Calculated properties

compound & space group & case & method & remark & result \\
\hline
monoclinic ordered Ba0.5Sr0.5Cu3Si & P21/m & (2,2) superlattice & r2SCAN+SOC & doubtful: it includes the strain energy of another functional's geometry & formation energy -0.17 eV per atom \\
tetragonal NTiW2 & P4/nmm & - & TPSS & - & density of states within about 0.4 eV of the Fermi level 0.590 states/eV per atom \\
orthorhombic CaMnO2 & Pmmn & (2,2) superlattice & rigid-ion Morse (force field) & - & volume 12.3 Å³ per atom \\
CaLaCu2Si4 & Amm2 & - & HISS & - & density of states within about 0.4 eV of the Fermi level 0.221 states/eV per atom \\